First-principles data

An O atom (bonded to 1 In and 2 Ga; 3.10 Å from the defect) at an O vacancy (charge +2; the missing O was bonded to 2 In, 1 Ga and 1 Zn; nearest metals In at 2.3 Å, In at 2.3 Å, Zn at 2.5 Å, Ga at 2.9 Å and Ga at 3.2 Å) in amorphous InGaZnO4 was studied in HSE06 on r²SCAN geometries (remark: such values missed their lab check; a learned potential made the glass), where its quadrupole coupling C_Q of ¹⁷O equals 4.45 MHz.